[r2SCAN+rVV10] amorphous Zr58Al35Te7 oxide (remark: a learned potential made the glass): density = 4.861 g/cm³, Young's modulus = 126 GPa, mean coordination of the cations = 5.73, mean bond length = 2.041 Å, formation energy = -3.31 eV/atom